Computed values

| Formula | Symmetry | Functional | Density [g/cm³] | Energy above competing phases [meV/atom] | Cohesive energy [eV/atom] | States at Fermi level [per eV per atom] |
|---|---|---|---|---|---|---|
| ordered Ta2.5Nb2.5Mo | C2/m | DFT (r2SCAN) | 12.30 | 31 | 6.98 | 1.12 |
| Ti3Au4 | I4/mmm | DFT (r2SCAN) | 13.12 | 8 | 4.41 | 0.48 |